manganese ruthenium cobalt arsenide (Mn3Ru2CoAs3) (Amm2, no. 38), (010)-oriented surface, slab thickness = 11.0 Å / MACE-MPA-0 (machine-learned potential) / γ_surf 1.29 J/m2